{"formula": "HfGe2SiO8", "sg": "Pmmn", "xc": "DFT-r2SCAN", "E_onset (α = 10 μm⁻¹) [eV]": 5.055, "R at 589 nm [%]": 11.55, "RI at 589 nm": 2.030, "extinction coefficient at 589 nm": 0.000, "RI at 193 nm": 2.389, "extinction coefficient at 193 nm": 0.457}
{"formula": "RbKMg2BiSb", "sg": "Aem2", "xc": "B1WC", "calculated band gap E_g [eV]": 1.42}
{"formula": "ZrRuSi", "sg": "P-62m", "xc": "MVS", "density of electronic states g(E) within roughly 0.2 eV on either side of the Fermi level [states/eV per atom]": 0.421}
{"formula": "Fe3Pt", "sg": "Immm", "xc": "DFT-PBEsol", "formation energy [eV/atom]": -0.04}